Calculated properties

In the lab, unstrained SiC (3C, F-43m) shows a smallest direct gap of 6.0 eV (298 K). We ran DFT (r2SCAN) on 4H-SiC (under +3.6% shear between [11-20] and [1-100]) and found that its theoretical minimum direct band gap is 3.651 eV. When a sheet of ZrSnSe$_{4}$ (cell parameters taken from TiSnSe$_{4}$) is calculated with DFT-PBEsol, the average nearest-neighbor distance is 2.664 Å, the distance between the outermost atomic planes is 3.300 Å and the mean distance between the zirconium site and the 6 closest atoms is 2.666 Å. We ran PET-OMat-S (machine-learned potential) on ordered W$_{0.5}$Mo$_{0.5}$ in Cmmm, No. 65 (+1% isotropic strain within the (100) plane) and found that its cell volume per atom is 16 Å³/atom. When Sm6Hf3W4Ni in P63/mmc is calculated with DFT-PBE, the unit cell dimension a is 9.101 Å and the lattice constant c is 9.006 Å.